First-principles data

| Formula | Case | Method | Remark | Segregation energy relative to a substitutional site in bulk RuAl (negative = favorable segregation) [eV] |
|---|---|---|---|---|
| Zn→Al substitution (Zn in place of Al) at the Σ3 (112)[1-10] symmetric tilt GB in CsCl-structure RuAl | substituted for Al where the boundary is most open, one solute atom per 0.87 nm² of grain boundary | r²SCAN | not checked against measurements; the host has moments that may be an artifact | -0.15 |